Simulation summary

* Cs5CuGaSb3 [R3m]: r2SCAN+rVV10 density 4.05 g/cm3, E_compound − E_competing phases 153 meV/atom, cohesive energy (E_coh) 2.35 eV/atom